gallium phosphide, mercury-for-gallium substitution, charge 0, spin 1/2, about Cs symmetry, nucleus: P with 4 Ga at 2.35 to 2.37 Å, 3.76 Å from the atom with the most spin / PBEsol on HSE06 geometries (remark: probably depends on the cell's size; sensitive to the k-mesh) / Voronoi spin population of the atom 0.022 electrons